r2SCAN+rVV10 predicts that a slab model of the orthorhombic Pca21 Hf₀.₅Zr₀.₅O₂ (010) surface (free-standing, 6 cation layers) (polar axis c, Hf and Zr in alternate planes, at -1.5% biaxial strain, bare) (remark: not checked against measurements; it may have no barrier to the lower form; only metastable) has a surface stress along the cell's 4.99 Å edge (positive if tensile) of -1.44 N/m, a surface stress perpendicular to the cell's 4.99 Å edge (positive if tensile) of 1.72 N/m and a magnitude of the shear surface stress along the cell's 4.99 Å edge of 0.10 N/m.